First-principles data

* amorphous SiO2 with one added Mg atom, +2 charge state, average over supercells: r2SCAN (remark: not checked against measurements; a learned potential made the glass) migration energy barrier to a distance of 10 Å, referenced to the lowest site 1.30 eV
* extra Na atom in borophosphosilicate glass with 3 B and 2 P per 14 Si, +1 charge state, average over supercells: DD-PBE0 on r2SCAN geometries (remark: not checked against measurements; the glass is a bond-switching model) migration energy barrier to a distance of 10 Å, referenced to the lowest site 1.40 eV